crystal  symmetry  case  functional  remark  energy of substitution [eV]
pyrochlore Bi₂Pt₂O₇  -  Cd_Bi center, on 1 of 8 sublattice sites  WC  doubtful: it includes the strain energy of another functional's geometry  -0.20
Na2AgSbBr6  R3  I substituting for Br (site 1 of 2), 1 in 24  MS1  doubtful: it includes the strain energy of another functional's geometry  0.41
ZnAl₂GeN₄  I4̄2m  Ag_Zn center, on 1 of 5 sublattice sites  OFR2  doubtful: it includes the strain energy of another functional's geometry  3.56
Cd2Hg2S3Se  Pm  Cl substituting for Se, 1 in 4  DFT (r2SCAN)  -  -0.19
Ca₄LaB₃O₁₀  Cm  S_O center (site 2 of 6), on 1 of 20 sublattice sites  hybrid DFT (HSE06)  -  3.81
nickel zinc carbide Ni₃ZnC  Pm3̄m  Mg_Zn center, on 1 of 8 sublattice sites  r²SCAN+SOC  -  -0.63
Hf₄C₂AsTe  P6̄m2  Zr_Hf center (site 1 of 2), on 1 of 16 sublattice sites  r²SCAN+SOC  doubtful: it includes the strain energy of another functional's geometry  -0.22
ordered Hf₀.₅Zr₀.₅Cu₃  Pmm2  Au_Cu center (site 3 of 4), on 1 of 24 sublattice sites  hybrid DFT (HSE06)  -  -0.67
intermetallic Ba₂CuGa₇  C222  Zn_Ga center (site 1 of 5), on 1 of 21 sublattice sites  hybrid DFT (HSE06)  -  0.33
intermetallic Zr₄CoAg  P4/mcc  Nb_Zr center, on 1 of 16 sublattice sites  optB88-vdW  doubtful: it includes the strain energy of another functional's geometry  0.47
Y₅Ge₂O₁₂  C2/m  Se_O center (site 3 of 4), on 1 of 24 sublattice sites  DFT (LDA)  doubtful: it includes the strain energy of another functional's geometry  2.95
rhombohedral perovskite LaGaO₃  -  Te_Ga center, on 1 of 6 sublattice sites  DFT-PBEsol  doubtful: two programs disagree under PBEsol  5.08